First-principles data

- trigonal Sc4In2O9 [P-3c1, No. 165]: r2SCAN meta-GGA shear modulus 79 GPa, modulus of elasticity in tension 208 GPa
- PdSe2I6 [P-1], (1-10) surface: r2SCAN+rVV10 specific surface energy 0.17 J/m^2
- monoclinic Rb3BP2 [C2/c, No. 15]: r2SCAN meta-GGA enthalpy of formation -0.54 eV per atom
- tetragonal yttrium oxysulfide [I4/mmm, No. 139]: r2SCAN meta-GGA mass per unit volume 4.77 g/cm³, cohesive energy Ec 6.75 eV per atom [experiment: Y2O2S (P-3m1): density = 4.86 g/cm³]
- monoclinic lithium beryllium silicate [Pc, No. 7]: r2SCAN+rVV10 bulk elastic modulus 119 GPa
- orthorhombic Mg2ZnO3 [Immm, No. 71]: derived from AFQMC on cohesion (with the RPA's size correction) correlation energy contribution to cohesion 1.57 eV per atom
- γ-Fe2SiO4 [Fd-3m]: HSE06 hybrid DFT enthalpy of formation -2.15 eV per atom [experiment: formation enthalpy = -350 kcal/mol, or -2.17 eV/atom (spinel, 298 K)]
- tetragonal ThMgC [P4/nmm, No. 129]: r2SCAN meta-GGA magnetic moment per atom 0.00 μB/atom
- monoclinic Zr2ZnAs [P2_1/m, No. 11]: r2SCAN meta-GGA mass per unit volume 7.22 g/cm³, energy above the lowest-energy combination of other phases 39 meV per atom, cohesive energy Ec 4.78 eV per atom, DOS at the Fermi level 0.44 per eV per atom
- orthorhombic FeSbO3 [Pnma, No. 62]: HSE06 hybrid DFT average altermagnetic spin splitting (HSE06) 0.0448 eV
- hexagonal K2HfO3 [P6_3/mcm, No. 193]: r2SCAN meta-GGA bulk elastic modulus 86 GPa
- rhombohedral PbNiF6 [R-3, No. 148]: r2SCAN meta-GGA shear modulus 27 GPa, modulus of elasticity in tension 63 GPa
- YHf3N4 [P63/mmc]: r2SCAN meta-GGA magnetic moment per atom 0.00 μB/atom
- rhombohedral Sr3RuO6 [R-3, No. 148]: r2SCAN+U enthalpy of formation -2.27 eV per atom
- monoclinic ordered Hf0.5Zr1.5Se3 [C2/m, No. 12]: r2SCAN+rVV10 magnetic moment per atom 0.00 μB/atom
- Nb2Cr2C3 [C2/m]: PBEsol+DMFT at 600 K with a fixed double counting, paramagnetic charge gap of the paramagnetic DMFT solution 0.0 eV, effective mass enhancement from dynamical mean-field theory 1.30, γ per formula unit (DMFT) 12.7 mJ/(mol K²), largest DMFT instantaneous on-site magnetic moment (z component) 1.94 μB, maximum single-axis long-lived local moment of the paramagnetic phase from DMFT 0.30 μB
- post-perovskite CaPtO3(011) surface: r2SCAN meta-GGA specific surface energy 1.58 J/m^2
- orthorhombic La2Co2Ag [Cmmm, No. 65]: r2SCAN+DMFT at 600 K with a fixed double counting DMFT magnetic-ion character of the band-edge states (lesser of the two edge values, 0 if there is no gap or a broad band defines it) 0.00 %
- cubic Ti2NbPd(110) surface [Fm-3m, No. 225]: r2SCAN meta-GGA workfunction 4.25 eV
- triclinic Ba3Br4Cl2 [P1, No. 1]: diffusion Monte Carlo on cohesion (with LDA's fixed nodes, against r2SCAN+rVV10) DMC correction to E_coh -0.11 eV per atom
- tetragonal Ti2Cu3 [P4/nmm, No. 129]: DFT (PBEsol) bulk elastic modulus 154 GPa
- Sr6BiO8 [Fm-3m]: r2SCAN meta-GGA (remark: the magnetic order is undecided) largest atom-resolved magnetic moment 0.08 μB, magnetization 0.03 T, spin polarization ratio at the Fermi energy (absolute value) 49 %
- cubic MgMnCo4 [F-43m, No. 216]: r2SCAN meta-GGA cell volume per atom 12.7 A^3/atom
- MgCu2-type YFe2: r2SCAN meta-GGA cell volume per atom 16.6 A^3/atom